Simulation summary

cubic intermetallic Mo7Ni (Im-3m, #229) by PET-OMat-S (machine-learned potential) => bulk elastic modulus 236 GPa